{"formula": "Ti₂N", "sg": "P4₂/mnm", "case": "vacancy-mediated gallium diffusion, Ti-site substitutional–vacancy pair, vacancy also on the Ti site", "xc": "r²SCAN", "Ga magnetic moment in the lowest-energy configuration [μB]": 0, "defect relaxation volume in the ground state [Å³]": -1.1, "d_min(Ga-N) in the lowest-energy configuration [Å]": 2.16}